Task: estimate the PBE+D3(BJ) result for a neutral W vacancy defect (v_W) (site 4 of 4) in W4Se7Te [No. 8] (24-site supercell, all Δμ = 0 relative to the elemental phases).
Answer: E_form 3.8 eV

Task: estimate the DFT (PBE) result for a neutral Nb vacancy defect (v_Nb) (site 2 of 2) in NbSiC2 [No. 156] (32-site supercell, all Δμ = 0 relative to the elemental phases) (remark: doubtful: it includes the strain energy of another functional's geometry).
Answer: E_form 3.7 eV

Q: What does vdW-DF-cx give for a neutral Se vacancy defect (v_Se) in Mo2SeTe3 [No. 156] (24-site supercell, all Δμ = 0 relative to the elemental phases) (remark: doubtful: it includes the strain energy of another functional's geometry)?
A: The E_form is 3.8 eV.

Task: estimate the MACE-MPA-0 (machine-learned potential) result for a neutral N vacancy defect (v_N) (next to 1 In, 3 Sc and 2 Y) in InSc2YN4 [No. 119] (32-site supercell, all Δμ = 0 relative to the elemental phases).
Answer: E_form 2.6 eV

Q: What does DFT (PBEsol) give for a neutral Zn vacancy defect (v_Zn) (site 1 of 3) in Zn3MgS4 [No. 156] (32-site supercell, all Δμ = 0 relative to the elemental phases)?
A: The E_form is 4.2 eV.

Q: What does PBE+D3(BJ) give for a neutral Se-on-Te antisite defect (Se_Te) (site 1 of 8) in Bi3Sb3SeTe8 [No. 1] (30-site supercell, all Δμ = 0 relative to the elemental phases)?
A: The E_form is -0.2 eV.

Q: What does PET-OMat-S+D3(BJ) (machine-learned potential) give for a neutral Te interstitial in BiSbSeTe2 [P1] (30-atom cell, from the pure elements)?
A: The E_form is 1.4 eV.

Task: estimate the SevenNet-0 (machine-learned potential) result for a neutral O vacancy (next to 1 Si) in Zr2GeSiO8 [I-4] (24-atom cell, from the pure elements).
Answer: E_form 6.1 eV

Task: estimate the rSCAN result for a neutral Ti vacancy defect (v_Ti) in titanium disulfide [No. 141] (24-atom simulation cell, S-rich chemical potentials) (remark: doubtful: it includes the strain energy of another functional's geometry).
Answer: E_form 3.6 eV

Q: What does DFT-LDA give for a neutral Sn-on-Co antisite in La3Co4Sn13 [Pm-3n] (40-atom cell, from the pure elements) (remark: doubtful: it includes the strain energy of another functional's geometry)?
A: The E_form is 2.4 eV.

Task: estimate the DFT (PBEsol) result for a neutral Li interstitial in HfZrO4 [I41/a] (24-atom cell, from the pure elements).
Answer: E_form 1.7 eV

Task: estimate the DFT (PBE) result for a neutral Hf-on-Zr antisite defect (Hf_Zr) in ZrHf3N4 [No. 8] (40-site supercell, all Δμ = 0 relative to the elemental phases).
Answer: E_form 0.1 eV

Task: estimate the DFT (PBEsol) result for a neutral Cd interstitial in HCdOCl [P63mc] (32-atom cell, from the pure elements).
Answer: E_form 2.2 eV

Task: estimate the SevenNet-0 (machine-learned potential) result for a neutral N vacancy defect (v_N) in gallium nitride (36-atom simulation cell, Ga-rich chemical potentials).
Answer: E_form 3.4 eV

Task: estimate the PET-OMAD-S (machine-learned potential) result for a neutral H interstitial defect (H_i) in zirconium nitride [No. 194] (36-atom simulation cell, Zr-rich chemical potentials).
Answer: E_form 0.5 eV

Q: What does DFT (PBEsol) give for a neutral Ti-on-Zr antisite defect (Ti_Zr) in TiZr3C4 [No. 221] (32-site supercell, all Δμ = 0 relative to the elemental phases)?
A: The E_form is 0.3 eV.

Q: What does WC give for a neutral Cl vacancy defect (v_Cl) in lithium chloride [No. 71] (Cl-rich chemical potentials, 54 atoms per supercell, biaxial ε_∥ = +1.5% in (110))?
A: The E_form is 4.9 eV.

Task: estimate the PET-MAD-S 1.6 (machine-learned potential) result for a neutral Se vacancy defect (v_Se) (site 1 of 4) in W2NbTaSe8 [No. 25] (24-site supercell, all Δμ = 0 relative to the elemental phases) (remark: doubtful: it includes the strain energy of another functional's geometry).
Answer: E_form 2.8 eV

Q: What does DFT (PBEsol) give for a neutral Li interstitial defect (Li_i) in Pb6SiO8 [No. 186] (30-site supercell, all Δμ = 0 relative to the elemental phases)?
A: The E_form is -1.2 eV.

Task: estimate the DFT (PBEsol) result for a neutral S vacancy (site 2 of 5) in Hg2Zn3S5 [Cm] (30-atom cell, from the pure elements).
Answer: E_form 3.7 eV

Q: What does MS2 give for a neutral As vacancy defect (v_As) (site 3 of 4) in Ge3As4 [No. 159] (28-atom simulation cell, Ge-rich chemical potentials) (remark: doubtful: it includes the strain energy of another functional's geometry)?
A: The E_form is 1.2 eV.

Task: estimate the DFT (PBEsol) result for a neutral Nb-on-vanadium antisite defect (Nb_V) (site 2 of 3) in VNbN2 [No. 174] (36-site supercell, all Δμ = 0 relative to the elemental phases).
Answer: E_form 0.1 eV

Task: estimate the DFT-LDA result for a neutral Te vacancy defect (v_Te) (6-fold site) in antimony telluride [No. 166] (35-atom simulation cell, Te-rich chemical potentials) (remark: doubtful: it includes the strain energy of another functional's geometry).
Answer: E_form 1.7 eV

Task: estimate the DFT-LDA result for a neutral S vacancy defect (v_S) (site 2 of 3) in Al4SeS3 [No. 156] (32-site supercell, all Δμ = 0 relative to the elemental phases) (remark: doubtful: it includes the strain energy of another functional's geometry).
Answer: E_form 4.0 eV

Q: What does rSCAN give for a neutral Te-on-S antisite defect (Te_S) in Pb3SnSSe2Te [No. 47] (32-site supercell, all Δμ = 0 relative to the elemental phases) (remark: doubtful: it includes the strain energy of another functional's geometry)?
A: The E_form is 0.9 eV.

Task: estimate the DFT (PBE) result for a neutral Hg vacancy (site 1 of 2) in Mg2Cd3Hg3Se8 [P222] (32-atom cell, from the pure elements).
Answer: E_form 2.5 eV

Task: estimate the DFT-LDA result for a neutral Ti vacancy defect (v_Ti) in 1T-titanium diselenide (27-atom simulation cell, Ti-rich chemical potentials).
Answer: E_form 5.7 eV

Q: What does DFT (PBEsol) give for a neutral In vacancy in InGaN2 [P-4m2] (32-atom cell, from the pure elements)?
A: The E_form is 6.0 eV.

Q: What does PET-OMAD-S (machine-learned potential) give for a neutral Sn vacancy defect (v_Sn) in Sn3HfS8 [No. 166] (24-site supercell, all Δμ = 0 relative to the elemental phases)?
A: The E_form is 2.7 eV.

Q: What does r2SCAN meta-GGA give for a neutral Sb-on-S antisite defect (Sb_S) in ullmannite nickel antimony sulfide (24-site supercell, all Δμ = 0 relative to the elemental phases)?
A: The E_form is 1.2 eV.

Task: estimate the r2SCAN meta-GGA result for a neutral Ge vacancy defect (v_Ge) (site 2 of 2) in Ge5SiN8 [No. 82] (28-site supercell, all Δμ = 0 relative to the elemental phases) (remark: doubtful: it includes the strain energy of another functional's geometry).
Answer: E_form 8.1 eV

Task: estimate the DFT (PBEsol) result for a neutral Nb vacancy defect (v_Nb) (next to 4 As and 2 P) in NbTaAsP [No. 8] (36-site supercell, all Δμ = 0 relative to the elemental phases) (remark: doubtful).
Answer: E_form 3.7 eV